DFT results

PbTi on a-HfO₂
functional: r2SCAN
remark: a learned potential made the glass
work function of the metal surface exposed by separating the interface: 3.72 eV
unrelaxed work of separation: 1.32 J m-2